Computed values

| compound | symmetry | case | method | remark | result |
|---|---|---|---|---|---|
| cubic bismuth sesquioxide | Fd-3m, no. 227 | (111) plane strained biaxially by +1%, remaining dimensions unchanged | PET-OMAD-S+D3(BJ) (machine-learned potential) | - | energy relative to the unstrained cell 1.097 meV/atom; mean in-plane stress, positive in tension 1.019 GPa |
| trigonal Al<sub>4</sub>Te<sub>2</sub>SeS | P3m1, no. 156 | (0001) plane strained biaxially by +3%, remaining dimensions unchanged | CHGNet 0.3.0+D3(BJ) (machine-learned potential) | - | energy relative to the unstrained cell 11.16 meV/atom; mean in-plane stress, positive in tension 2.075 GPa |
| orthorhombic InAg<sub>2</sub> | Pmm2, no. 25 | +2.4% (100) biaxial strain | PBE+D3 | doubtful | energy relative to the unstrained cell 7.458 meV/atom |
| trigonal Cd<sub>4</sub>S<sub>3</sub>Te | P3m1, no. 156 | -2.4% (0001) biaxial strain | r2SCAN | - | energy relative to the unstrained cell 9.649 meV/atom; mean in-plane stress, positive in tension -2.211 GPa |
| SnSSe | - | nanosheet, both in-plane lattice constants changed by +3% | PET-MAD-S 1.6 (machine-learned potential) | - | energy relative to the unstrained cell 19.60 meV/atom; mean in-plane stress, positive in tension 2.413 N/m |
| Al4P3As | I-42m | -1% biaxial strain in the (001) plane | MACE-MPA-0 (machine-learned potential) | - | energy relative to the unstrained cell 1.556 meV/atom; mean in-plane stress, positive in tension -1.176 GPa |
| CuAu-I-type Ga<sub>2</sub>AsSb | - | uniaxial ε_[001] = +4.5%, ε<sub>⊥</sub> = 0 | LDA | - | energy relative to the unstrained cell 14.86 meV/atom; uniaxial stress, positive in tension 4.262 GPa |
| rhombohedral GeSi<sub>4</sub> | R3m, no. 160 | uniaxial strain ε = +1.5% along [11-20] | GFN1-xTB (tight binding) | - | energy relative to the unstrained cell 1.785 meV/atom; uniaxial stress, positive in tension 1.692 GPa |
| monoclinic ZnCd<sub>4</sub>Te<sub>5</sub> | Cm, no. 8 | (001) plane strained biaxially by -1.5%, remaining dimensions unchanged | MACE-MPA-0 (machine-learned potential) | - | energy relative to the unstrained cell 4.078 meV/atom; mean in-plane stress, positive in tension -1.281 GPa |
| rhombohedral Sc<sub>3</sub>YO<sub>6</sub> | R3, no. 146 | +1.5% (11-20) biaxial strain | PBE | - | energy relative to the unstrained cell 4.047 meV/atom; mean in-plane stress, positive in tension 3.590 GPa |
| thortveitite-type YPS | - | (001) plane strained biaxially by +3%, remaining dimensions unchanged | PET-MAD-S 1.6+D3(BJ) (machine-learned potential) | - | energy relative to the unstrained cell 23.63 meV/atom; mean in-plane stress, positive in tension 9.218 GPa |
| trigonal PbSnAg<sub>5</sub>O<sub>6</sub> | P312, no. 149 | uniaxial strain ε = -2.25% along [11-20] | MACE-MPA-0 (machine-learned potential) | - | energy relative to the unstrained cell 1.939 meV/atom; uniaxial stress, positive in tension -1.857 GPa |
| monoclinic HfMgSi<sub>2</sub>O<sub>7</sub> | C2, no. 5 | +1.2% (010) biaxial strain | PBE | - | energy relative to the unstrained cell 2.477 meV/atom; mean in-plane stress, positive in tension 2.805 GPa |
| trigonal GaSrGeH | P3m1, no. 156 | (10-10) plane strained biaxially by +2%, remaining dimensions unchanged | PBE | - | energy relative to the unstrained cell 4.359 meV/atom; mean in-plane stress, positive in tension 2.018 GPa |
| tetragonal In<sub>2</sub>AsSb | P-4m2, no. 115 | +2% (001) biaxial strain | PET-OMAD-S (machine-learned potential) | - | energy relative to the unstrained cell 4.501 meV/atom; mean in-plane stress, positive in tension 1.125 GPa |
| Ti3SeS2 | P-6m2 | -0.5% uniaxial strain along [0001] | PBE | - | energy relative to the unstrained cell 0.380 meV/atom; uniaxial stress, positive in tension -1.300 GPa |
| cubic SnOS | P2<sub>1</sub>3, no. 198 | uniaxial strain ε = +1% along [110] | LDA | - | energy relative to the unstrained cell 0.230 meV/atom; uniaxial stress, positive in tension 0.492 GPa |
| hexagonal La2O3 | P-3m1 | -1.5% biaxial strain in the (11-20) plane | PBEsol | - | energy relative to the unstrained cell 3.712 meV/atom; mean in-plane stress, positive in tension -2.369 GPa |
| Ni6CuAl | P4/mmm | +5.4% shear strain between [001] and [110] | EAM (force field) | - | energy relative to the unstrained cell 9.409 meV/atom; shear stress 4.782 GPa |
| rhombohedral GaIn<sub>4</sub>P<sub>3</sub>Sb<sub>2</sub> | R3m, no. 160 | -0.75% (0001) biaxial strain | PBEsol | - | energy relative to the unstrained cell 1.120 meV/atom; mean in-plane stress, positive in tension -0.826 GPa |
| In3Ga2P2As3 | R3m | +1% biaxial strain in the (0001) plane, other dimensions held | r2SCAN | - | energy relative to the unstrained cell 2.442 meV/atom; mean in-plane stress, positive in tension 1.513 GPa |
| rhombohedral Co<sub>4</sub>GeSi<sub>3</sub> | R3, no. 146 | uniaxial ε_[11-20] = +2%, ε<sub>⊥</sub> = 0 | MACE-MPA-0+D3(BJ) (machine-learned potential) | - | energy relative to the unstrained cell 5.740 meV/atom; uniaxial stress, positive in tension 8.217 GPa |
| T2-V<sub>5</sub>B<sub>2</sub>Si | - | +1% (001) biaxial strain | PET-OMat-S (machine-learned potential) | - | energy relative to the unstrained cell 3.345 meV/atom; mean in-plane stress, positive in tension 4.704 GPa |
| monoclinic ZrO2 | P21/c | -1.5% biaxial strain in the (001) plane | PBEsol | - | energy relative to the unstrained cell 6.697 meV/atom; mean in-plane stress, positive in tension -6.079 GPa |
| TiPtSi | F-43m | +0.5% uniaxial strain along [001] | CHGNet 0.3.0 (machine-learned potential) | - | energy relative to the unstrained cell 0.003 meV/atom; uniaxial stress, positive in tension 0.008 GPa |
| cubic aluminium | Fm-3m, no. 225 | -1.2% (110) biaxial strain | SevenNet-0 (machine-learned potential) | - | energy relative to the unstrained cell 1.531 meV/atom; mean in-plane stress, positive in tension -1.244 GPa |
| tetragonal InNi<sub>6</sub>As | P4/mmm, no. 123 | (100) plane strained biaxially by +2.4%, remaining dimensions unchanged | MACE-MPA-0 (machine-learned potential) | - | energy relative to the unstrained cell 15.39 meV/atom; mean in-plane stress, positive in tension 7.732 GPa |
| rhombohedral Al<sub>2</sub>PAs | R3m, no. 160 | uniaxial strain ε = +3% along [0001] | PBE | - | energy relative to the unstrained cell 8.141 meV/atom; uniaxial stress, positive in tension 3.919 GPa |
| D022 Pd<sub>3</sub>V | - | -2.4% (001) biaxial strain | MEAM (force field) | - | energy relative to the unstrained cell 6.682 meV/atom; mean in-plane stress, positive in tension -3.190 GPa |
| tetragonal KCsHCl | P4mm, no. 99 | uniaxial strain ε = -1.2% along [001] | SevenNet-l3i5 (machine-learned potential) | - | energy relative to the unstrained cell 0.321 meV/atom; uniaxial stress, positive in tension -0.245 GPa |
| YAl3N4 | Cmmm | +3% biaxial strain in the (001) plane, other dimensions held | MACE-MPA-0+D3(BJ) (machine-learned potential) | - | energy relative to the unstrained cell 29.79 meV/atom; mean in-plane stress, positive in tension 14.95 GPa |
| Sn2Si5Ge | P3m1 | -1% uniaxial strain along [11-20] | GFN1-xTB (tight binding) | - | energy relative to the unstrained cell 0.542 meV/atom; uniaxial stress, positive in tension -0.708 GPa |